compound, symmetry, case, functional, ΔHf [eV per atom], experiment
sodium indate, "R-3m, No. 166", -, DFT-r2SCAN, -1.88, -
Mg3VO4, "Cmmm, No. 65", -, DFT-r2SCAN, -2.78, -
Cu2Hg2SiSe5, "C222_1, No. 20", -, r2SCAN+rVV10, -0.31, -
Ga2B, Im-3, -, DFT-r2SCAN, 0.23, -
RuTeS, P21, -, r2SCAN+rVV10, -0.51, -
VCu, "P2_1/m, No. 11", -, DFT-r2SCAN, 0.01, -
BiZnFe11O19, P63mc, -, r2SCAN+U, -1.64, -
B11O3S9, "P3, No. 143", -, r2SCAN+rVV10, -0.92, -
Mn3AlAs3, "Cm, No. 8", -, r2SCAN+rVV10, -0.34, -
gadolinium(III) oxide, "R-3c, No. 167", -, DFT-r2SCAN, -3.67, Gd2O3 (Ia-3): formation enthalpy -1819.6 kJ/mol (298.15 K)
Ga2RuO6, "P4_2/mnm, No. 136", -, DFT-r2SCAN, -1.49, -
W3Mo4Mn, "Im-3m, No. 229", -, DFT-r2SCAN, 0.04, -
Al(NO3)2F, "Fdd2, No. 43", -, r2SCAN+rVV10, -1.23, -
PtHfTeSe6, P2/m, -, r2SCAN+rVV10, -0.64, -
BaMgFe4O8, "P-31m, No. 162", -, DFT-HSE06, -2.10, -
CaPm2TlN, "P4/mmm, No. 123", -, r2SCAN+rVV10, -1.02, -
Bi2WTe5, P1, -, r2SCAN+rVV10, -0.17, -
BiCu2InTe4, Pm, -, r2SCAN+rVV10, -0.22, -
SrB2TeO6, P-1, no spin, DFT-r2SCAN, -2.31, -
CuCrVSe4, "Imma, No. 74", -, r2SCAN+rVV10, -0.75, -
CrGa4Ge, "C2/m, No. 12", -, DFT-r2SCAN, -0.03, -
FeAl2B2, P4/mbm, -, DFT-r2SCAN, -0.14, -
Ba4CuO4, "P4/nmm, No. 129", -, DFT-r2SCAN, -2.31, -
BaSrCu2S3, "P2_1, No. 4", -, DFT-r2SCAN, -1.43, -
Al4GeO8, "C2/m, No. 12", -, DFT-HSE06, -2.81, -
MoMn3AlAs4, "Pm, No. 6", -, r2SCAN+rVV10, -0.34, -
ZrW4B5, "Cmcm, No. 63", -, DFT-r2SCAN, -0.47, -
CuGaGeP3, Pnnm, -, r2SCAN+rVV10, -0.21, -
ZnMnGeO4, "Pnma, No. 62", -, r2SCAN+U+rVV10, -1.89, -
Na2CdSiO4, "I-42m, No. 121", -, DFT-r2SCAN, -2.19, -
Pt3InAs5, "P2_12_12_1, No. 19", -, r2SCAN+rVV10, -0.46, -
SnOS, "R-3m, No. 166", -, r2SCAN+rVV10, -1.07, -